First-principles data

| crystal | space group | theory | reciprocal of the direction-averaged inverse hole effective mass [m0] |
|---|---|---|---|
| Ge2SnTiO6 | P4/mmm | PBE | 1.357 |